ωB97M-V/C-PCM//B3LYP-D4 gives the breaking of the Si-O bond in a cluster model of SiO₂, Si(OSiH₃)₂Cl-OSiH₃, on reaction with F⁻ in the aqueous phase (3 additional explicit H₂O, etchant at 1 mol L⁻¹, associative reaction path) (remark: this method missed its lab check) a G(adduct intermediate) − G(separated reactants) at 25 °C of -7.9 kJ mol⁻¹ and a relative Gibbs energy of the post-reaction complex (25 °C, separated reactants as zero) of -6.8 kJ mol⁻¹.

PBE0-D3(BJ)/SMD//B3LYP-D4 gives HCl-induced splitting of YF₂(H₂O)-OY(OH)₂(H₂O) (Y₂O₃ model cluster) at its Y–O bond under aqueous conditions (reactants plus 3 explicit H2O, preformed etchant complex conc. 1 M, incoming group attaches to the metal first) (remark: this method missed its lab check; includes the metal's uptake of water; the metal may hold too few waters; forms with a further bridge, which can be much lower, were left out) a ΔG of the intermediate vs. separated reactants (bond intact, new ligand other than H2O on the metal, 25 °C) of -123.1 kJ mol⁻¹ and a relative Gibbs energy of the post-reaction complex (25 °C, separated reactants as zero) of -93.2 kJ mol⁻¹.

LC-ωPBE-D3(BJ)/SMD//B3LYP-D4 gives the cluster-model (Si10, H-capped, (111)-like) corner SiF-Si bond under oxidation by HO₂⁻ in aqueous solution (with 3 extra water molecules treated explicitly, 1 mol L⁻¹ etchant, oxidation via a multistep mechanism) (remark: this method missed its lab check) a ΔG of the pre-cleavage intermediate measured from the separated reactants at 25 °C of 18.9 kJ mol⁻¹ and a Gibbs energy at 25 °C of the second activated complex (formation of Si–O, scission of Si–Si and O–O, transfer of hydrogen) taking the separated reactants as zero of 67.3 kJ mol⁻¹.